Calculated properties

r2SCAN+rVV10 with HSE06 band edges predicts that Fm-3m LiI(111) on P63/mmc MoS2(0001) has a barrier height for holes going from LiI to MoS2 of 0.299 eV and a barrier height for electrons going from MoS2 to LiI of 3.82 eV.